First-principles data

Task: estimate the PBEsol result for Ti3Nb2Cr3N8 [Pm] (+3.6% biaxial strain in the (010) plane, other dimensions held).
Answer: density of states within about 0.4 eV of the Fermi level 0.451 states/eV per atom, spin polarisation near the Fermi level 0.74 %, largest spin moment on one atom 2.050 μB, energy relative to the unstrained cell 45.23 meV/atom and mean in-plane stress, positive in tension 19.82 GPa